First-principles data

InAlGaAs2Sb (space group Cm)
functional: r2SCAN+SOC
mixing enthalpy with respect to Cm InGa2As2Sb and Cm InAl2As2Sb: 8.651 meV/atom